Computed values

PBEsol gives orthorhombic TaTi2C3 [Immm, orthorhombic] a density of states within about 0.4 eV of the Fermi level of 0.261 states/eV per atom, a Drude plasma energy (mean over directions) of 5.545 eV, a resistivity times mean free path, ρλ (mean over directions) of 10.66 10⁻¹⁶ Ω m² and an energy of mixing from TaC and TiC in the Fm-3m structure of -60.39 meV/atom.